At the DFT-PBE level, the neutral Ag vacancy (V_Ag) (site 2 of 2) in SrAg4CdO4 (C2) (30-atom host supercell) shows a mean radial shift ⟨Δr⟩ of the defect's first neighbours (negative if inward) of -0.049 Å and a maximum change in position of a host atom of 0.923 Å. At the MACE-MPA-0 (machine-learned potential) level, the neutral Cd vacancy (V_Cd) (next to 4 Te) in Cd3SeTe2 (I-4m2) (30-atom supercell, referenced to the pure elements) shows a formation enthalpy of 1.3 eV.